Simulation summary

Mg14InPb (P4/mmm) / r2SCAN / bulk elastic modulus 41 GPa
Ta2NiO6 (P42/mnm) / r2SCAN+U / bulk elastic modulus 210 GPa
Ru7Ba2O18 (P-1) / r2SCAN / bulk elastic modulus 134 GPa
KSc6Te6Se3 (P-31m) / r2SCAN+rVV10 / bulk elastic modulus 25 GPa
Ir6Y2B (Fm-3m) / r2SCAN / bulk elastic modulus 239 GPa
Hf6CN2 (P-31m) / r2SCAN / bulk elastic modulus 172 GPa
SbSe2 (C2/m) / r2SCAN+rVV10 / bulk elastic modulus 28 GPa
InLiO2 (R-3m) / r2SCAN+rVV10 / bulk elastic modulus 110 GPa
Zr16N17 (P-3m1) / r2SCAN / bulk elastic modulus 217 GPa
LaSiO3 (P21/c) / r2SCAN / bulk elastic modulus 119 GPa
Ti2Pm2O7 (Fd-3m) / r2SCAN / bulk elastic modulus 200 GPa
Ga2Ge2O7 (P2/m) / r2SCAN / bulk elastic modulus 199 GPa
Be3GeTe5 (P1) / r2SCAN+rVV10 / bulk elastic modulus 44 GPa
Hf3Os4Sn (Im-3m) / r2SCAN / bulk elastic modulus 239 GPa
Mg8Sc24B32F3 (P3m1) / r2SCAN / bulk elastic modulus 113 GPa
Be4ZnO5 (I-4) / r2SCAN / bulk elastic modulus 206 GPa
CaRuSb (P4/nmm) / r2SCAN / bulk elastic modulus 74 GPa
Os5Ti3Ge2 (P4/mbm) / r2SCAN / bulk elastic modulus 240 GPa
SnRh3Sc4 (P4/mmm) / r2SCAN / bulk elastic modulus 125 GPa
Nb8Al7FeO32 (Pm) / r2SCAN / bulk elastic modulus 190 GPa
Sr3TlNaO4 (R-3m) / r2SCAN+rVV10 / bulk elastic modulus 61 GPa
WCuRbCs2SeS4 (P21/m) / r2SCAN+rVV10 / bulk elastic modulus 15 GPa
V4TiO12 (P213) / r2SCAN+U / bulk elastic modulus 71 GPa
Zr2S (Pnma) / r2SCAN+rVV10 / bulk elastic modulus 139 GPa
WMoO6 (P21/c) / r2SCAN+U / bulk elastic modulus 40 GPa
GaMnO3 (P-1) / r2SCAN / bulk elastic modulus 200 GPa
Rb2Te3 (Immm) / LDA / bulk elastic modulus 23 GPa
AlCo2Ta2Sb (I-42d) / r2SCAN+rVV10 / bulk elastic modulus 188 GPa
Zr5ThC4N2 (P21/m) / r2SCAN / bulk elastic modulus 194 GPa
W2TaScC4 (Pnma) / r2SCAN / bulk elastic modulus 320 GPa
W3Ge (P4/nmm) / r2SCAN / bulk elastic modulus 261 GPa
Bi2ThCa (P4/mmm) / r2SCAN / bulk elastic modulus 55 GPa